Simulation summary

Compound  System  Functional  Remark  ²H quadrupole coupling constant C_Q [MHz]  Electric field gradient asymmetry parameter
amorphous oxide of In and Ga in the atomic ratio 1:5  H atom (neighbours Ga at 1.83 Å (which has 3 O), In at 1.86 Å (5 O), Ga at 2.11 Å (4 O); nearest O at 2.48 and 2.52 Å) at an O vacancy holding one H (charge -1; as H on metal; the missing O was bonded to 1 In and 2 Ga; nearest metals Ga at 1.3 Å, Ga at 1.8 Å, In at 2.4 Å, Ga at 3.1 Å and Ga at 3.6 Å)  r2SCAN  such values missed their lab check, which had only other elements; a learned potential made the glass; the structure isn't a minimum in HSE06; it may ionize in a larger cell; metals trap two of the electrons, and in HSE06 such forms are almost never as stable as charge +1  -0.043  0.39